{"compound": "SrCa4O5(31-2) surface", "space_group": "C2/m", "system": "SrCa4O5-terminated, with SrCa4O5 beneath, from the bulk band edges", "method": "r²SCAN", "E_vac − E_CBM [eV]": 0.1}
{"compound": "Sr2V0.875Ti0.125O4", "space_group": "I4/mmm", "system": "random alloy", "method": "r2SCAN+U", "average V–O nearest-neighbor distance [Å]": 1.94, "average Ti–O nearest-neighbor distance [Å]": 1.96}
{"compound": "Zr6MnGe2(0001) surface", "space_group": "P-62m", "system": "Zr3Ge2-terminated, with Zr3Mn beneath", "method": "r²SCAN", "work function [eV]": 3.5}
{"compound": "rhombohedral Ca3SiO5", "space_group": "R3m", "system": "O vacancy, site 3a at 0 0 0.94", "method": "r2SCAN with HSE06 band edges", "remark": "further charges may be stable; The perfect crystal gains by a distortion that a defect or a carrier set off in another calculation, so it is probably unstable at 0 K, and these numbers are for the undistorted form", "E_ZPL (hole capture, initial charge +1) [eV]": 3.55, "relaxation energy for hole capture in charge state +1 [eV]": 1.54, "mean phonon energy of the q → q + 1 hole-capture transition with q = +1 [meV]": 49, "lower-bound Huang-Rhys factor for capture of a hole by the defect with charge +1": 31.8, "classical hole capture barrier (q = +1) [eV]": 0.65, "peak photon energy emitted if hole capture by the +1 charge state is radiative [eV]": 2.01}
{"compound": "Ca4Si2O7F2", "space_group": "P2_1/c", "system": "fluorine self-interstitial", "method": "HSE06", "ε(1+/1-) − E_v [eV]": 1.64, "E_c − ε(1+/1-) [eV]": 4.81}
{"compound": "ZnGaON", "space_group": "Pca21", "system": "C on O's site", "method": "r2SCAN with HSE06 band edges", "ε(1+/0) − E_v [eV]": 0.97, "E_c − ε(1+/0) [eV]": 1.71, "ε(0/1-) − E_v [eV]": 1.76, "E_c − ε(0/1-) [eV]": 0.91, "ε(1-/2-) − E_v [eV]": 2.60, "E_c − ε(1-/2-) [eV]": 0.08}
{"compound": "bixbyite Y2O3", "system": "diffusion of the La_Y-V_Y complex, q=-3", "method": "r²SCAN", "3D migration energy barrier E_m [eV]": 2.73, "highest solute-jump saddle-point energy E_sp [eV]": 2.32}
{"compound": "Y3ScO6", "space_group": "R-3", "system": "substitutional zirconium impurity at the scandium site, at (0, 0, 0.5) on the 3b Wyckoff position", "method": "r2SCAN with HSE06 band edges", "emission linewidth at 300 K for hole capture by the 0 charge state [eV]": 0.74}